{"formula": "InSb4Tl", "sg": "P6/mmm, No. 191", "case": "neutral In antisite on the Tl site, 36 atoms per supercell", "xc": "r²SCAN", "mean outward relaxation of the nearest neighbours around the defect [Å]": -0.025, "maximum atomic displacement in the host lattice [Å]": 0.055}